* rubidium calcium iron phosphide RbCaFe₄P₄ in P4/mmm, #123: r2SCAN meta-GGA formation energy -0.61 eV atom⁻¹